First-principles data

pristine Mo(110), full inhibitor layer of butylamine (bound by BuNH2 → C4H10N* + ½ H2), 1.54 nm² cell, 5.9 molecules per nm² / r2SCAN+rVV10 / mean d_N-Mo at the adsorbate-surface interface: 2.19 Å / average Bader charge on each molecule's largest adsorbed fragment: -0.58 e / shift in the slab cell's dipole moment on inhibitor coverage, relative to the uninhibited surface (positive end towards vacuum counted as positive): 1.73 e Å
4H-SiC, silicon-site chromium, 4H polytype, hexagonal (h) Si site, neutral, 2 unpaired electrons / r²SCAN / Cr–C distance to the 4 nearest C neighbors: 1.95 Å / radial force constant kr between Cr and each of its 4 nearest C neighbours: 10.4 eV/Å²